crystal	space group	case	theory	remark	electron band mass [mₑ]
Cr2P2O7	P21/c	-	PBEsol	doubtful	2.43
Rb3TaS4	I-43m	same cell size and shape as Rb3TaSe4	AM05	-	0.91
CrSiO3	Pmma	same cell size and shape as ZnSiO3	rev-vdW-DF2	-	0.60
Cd5ZnS2Te4	Cm	-	r²SCAN	-	0.11
CO2	Pa-3	at 0.5 GPa	HSE06+D3	-	0.70
Hf2GeSiO8	I-4	-	PBEsol	-	1.21
Hg3ZrSe2Br6	P21/c	-	r²SCAN	-	0.86
Ti3PtS8	P-3m1	same cell size and shape as Hf3PtS8	vdW-DF2	doubtful: the gap is so narrow that the bands may be inverted	1.09
AlGeTaO6	P42nm	-	mBJ	-	0.93
MgCdHg4S6	Cm	+1.6% axial strain along [100] at fixed cross-section	r²SCAN	-	0.10
HfZrMo4O16	C2	at 20 GPa	r²SCAN	doubtful	2.23
Al2NbVO8	Pmma	(001)-plane biaxial strain: +2.4%, cell clamped out of plane	r²SCAN	doubtful	4.33
C14H8Se2	Pbca	-	LDA	doubtful	3.38
C10H6F6N2O2	P-1	-	LDA	doubtful	2.34
CaTiPb2O6	F-43m	-	EV93	-	0.37
Mg2Y2O5	P63/mmc	on the lattice of Mg2Sc2O5	mTASK	-	0.55
Sr3Al2O6	I4/mmm	(100)-plane biaxial strain: -1.2%	MS0	-	0.62
C16H11N3	P-1	pressure: 2 GPa	LDA	doubtful	4.75
FrLiHgS2	I-4m2	same cell size and shape as FrLiHgSe2	r²SCAN	-	0.21
Cd5MgSSe5	P3m1	-	GLLB-SC	-	0.13
rhombohedral UCdO4	-	(0001)-plane biaxial strain: +4.5%, cell clamped out of plane	PBEsol	-	4.16
C26H10F2N4S2	P-1	pressure: 2 GPa	rVV10	-	0.94
Tl2Ti2O7	C2/m	-	mBJ	-	1.17
KLiNb2O6	Amm2	-	r²SCAN	-	0.58
Mg4ZnSeTe4	I-4m2	-	PBEsol	-	0.16
AlAsO4	C2221	(001)-plane biaxial strain: -3%, cell clamped out of plane	LDA	-	0.59
CdSr2MnO5	Immm	-	PBEsol	not the ground state; doubtful: the gap is so narrow that the bands may be inverted	0.34
Al5B2P2As5	R3m	(0001)-plane biaxial strain: +3%, cell clamped out of plane	PBEsol	doubtful: the gap is so narrow that the bands may be inverted	0.25
LiNO3	R-3c	uniaxially strained by +1% along [1-100]	SCAN	-	4.06
AgGaS2	P3m1	+3% axial strain along [11-20] at fixed cross-section	HSE06	doubtful: the cells may differ in a second way, such as a distortion that only some of them made, so their differences needn't come from the stated change	0.43
ZnPbHg4S2Se4	Cm	-	r²SCAN	-	0.26
MgCdCl2	C2/m	-	TASK	doubtful	0.18